MnRb2ICl3 (space group I4mm, tetragonal); r²SCAN+U; net spin moment: 0.00 μ_B/atom
ZnYbCs2F6 (space group Fm-3m, cubic); r²SCAN+rVV10; net spin moment: 0.00 μ_B/atom